First-principles data

LDA predicts that monoclinic Ga6Se5S [Cm] (remark: doubtful: it includes the strain energy of another functional's geometry) has a heat of formation of -0.57 eV atom⁻¹.
PET-OMat-S (machine-learned potential) gives orthorhombic AGS (AgGaS2) [Pmn2_1] a heat of formation of -0.42 eV atom⁻¹. When AgGaS2 (I-42d) is measured, the formation enthalpy is -302.8 kJ/mol (298 K, EMF).
PET-OMAD-S (machine-learned potential) gives orthorhombic Ti4Pd2Si3Ge [Amm2] a heat of formation of -0.83 eV atom⁻¹.
GGA-PBEsol gives TlHF2 [I4/mcm] a heat of formation of -1.73 eV atom⁻¹.
PBEsol+D3(BJ) predicts that monoclinic La6AgAuO12 [C2/m] (remark: doubtful: it includes the strain energy of another functional's geometry) has a heat of formation of -2.72 eV atom⁻¹.
optB88-vdW predicts that orthorhombic Sc3Au3Zn2Sn [Amm2] (remark: doubtful: it includes the strain energy of another functional's geometry) has a heat of formation of -0.67 eV atom⁻¹.
MACE-MPA-0 (machine-learned potential) gives orthorhombic CoPtSn8 [C222] a heat of formation of -0.17 eV atom⁻¹.
vdW-DF-cx predicts that tetragonal FrCs2NbO4 [I-42m] has a heat of formation of -2.21 eV atom⁻¹.
r²SCAN gives Mn2Fe9Co [P-6m2] (remark: not the ground state) a heat of formation of 0.18 eV atom⁻¹.
r2SCAN-L predicts that cubic Rb2OsF6 [Fm-3m] (remark: doubtful: it includes the strain energy of another functional's geometry) has a heat of formation of -2.36 eV atom⁻¹.
GAM predicts that orthorhombic Cd2ZnSSe2 [Cmc2_1] (remark: doubtful: it includes the strain energy of another functional's geometry) has a heat of formation of -0.53 eV atom⁻¹.
optB86b-vdW gives monoclinic Bi2Te2Se [P2_1/m] (remark: doubtful: it includes the strain energy of another functional's geometry) a heat of formation of -0.20 eV atom⁻¹. Measurements on Bi2Te2Se (R-3m) find a formation enthalpy of -112 kJ/mol.
r²SCAN predicts that Sc2SiGeO7 [P21] has a heat of formation of -3.12 eV atom⁻¹.
optB88-vdW gives Sr2Pt3ZnGe4 [P-4m2] (remark: doubtful: it includes the strain energy of another functional's geometry) a heat of formation of -0.72 eV atom⁻¹.
GGA-PBEsol predicts that hexagonal Ti7Ni3 [P6_3mc] has a heat of formation of -0.21 eV atom⁻¹.
MS-B86bl gives tetragonal TaTi4C5 [I4/m] (remark: doubtful: it includes the strain energy of another functional's geometry) a heat of formation of -0.90 eV atom⁻¹.
MS1 predicts that tetragonal ScHfCo2 [P4/mmm] (remark: doubtful: it includes the strain energy of another functional's geometry) has a heat of formation of -0.56 eV atom⁻¹.
HSE predicts that OsAl2B2 [P4/mbm] (remark: doubtful: it includes the strain energy of another functional's geometry) has a heat of formation of -0.31 eV atom⁻¹.
GGA-PBEsol gives monoclinic MnFe3Co [Cm] a heat of formation of 0.06 eV atom⁻¹.
r2SCAN+D3(BJ) gives monoclinic Sr4PdAu3Zn4 [Pm] a heat of formation of -0.59 eV atom⁻¹.
HSE predicts that GdTlSe2 [R-3m] (remark: doubtful: it includes the strain energy of another functional's geometry) has a heat of formation of -1.53 eV atom⁻¹.
MACE-MPA-0 (machine-learned potential) predicts that orthorhombic Ru4Co4Ni3Rh [Fmm2] has a heat of formation of 0.12 eV atom⁻¹.
r²SCAN gives monoclinic YScN2 [C2/m] a heat of formation of -2.06 eV atom⁻¹.
SevenNet-l3i5+D3(BJ) (machine-learned potential) predicts that RbNa2Au3BiSb [R3m] has a heat of formation of -0.36 eV atom⁻¹.
GGA-PBEsol gives trigonal InAlPSb [P3m1] a heat of formation of -0.15 eV atom⁻¹.
GGA-PBEsol gives Ti4TaRu3Cu2 [R3m] a heat of formation of -0.39 eV atom⁻¹.
BEEF-vdW predicts that orthorhombic Cu8Au [Immm] (remark: doubtful: it includes the strain energy of another functional's geometry) has a heat of formation of 0.04 eV atom⁻¹.
PET-OMat-S (machine-learned potential) predicts that orthorhombic Ni3AsS [Pmc2_1] has a heat of formation of -0.30 eV atom⁻¹.
PBEsol+D3(BJ) predicts that monoclinic Ca2Ag3AuGe2S4Se4 [P2] (remark: doubtful: it includes the strain energy of another functional's geometry) has a heat of formation of -0.60 eV atom⁻¹.
GGA-PBEsol gives CsMgTlTe2 [C2/m] a heat of formation of -0.76 eV atom⁻¹.
GGA-PBEsol gives monoclinic Hf4InN [P2/m] a heat of formation of -0.72 eV atom⁻¹.
MACE-MPA-0 (machine-learned potential) predicts that monoclinic Ti6V2FePt3N3 [C2/m] has a heat of formation of -1.08 eV atom⁻¹.